DFT results

With PBE, we obtain for a two-dimensional crystal of Pt3Se4Te2 (+2% biaxial strain in its plane) a density of states within about 0.2 eV of the Fermi level of 0.281 states/eV per atom.

With r2SCAN, we obtain for half-Heusler LuPtBi (F-43m) a density of states within about 0.2 eV of the Fermi level of 0.050 states/eV per atom.